First-principles data

Crystal, Space group, Case, Method, Remark, Result
alpha-quartz GeO2, No. 152, substitutional Ca impurity at the Ge site (Ca_Ge), r2SCAN, this charge state isn't settled, Ca–O nearest-neighbour bond length for charge -1 2.28 Å; displacement of Ca from the lattice site in charge state -1 1.11 Å; Ca–O nearest-neighbour bond length for charge -2 2.21 Å; displacement of Ca from the lattice site in charge state -2 0.17 Å
ferroelectric LiTaO3, R3c, Ca on Ta's site, DD-RSH-CAM, this charge state isn't settled, Ca–O nearest-neighbour bond length for charge +3 2.15 Å; displacement of Ca from the lattice site in charge state +3 0.20 Å; Ca–O nearest-neighbour bond length for charge +1 2.18 Å; displacement of Ca from the lattice site in charge state +1 0.09 Å; Ca–O nearest-neighbour bond length for charge -2 2.18 Å; displacement of Ca from the lattice site in charge state -2 0.05 Å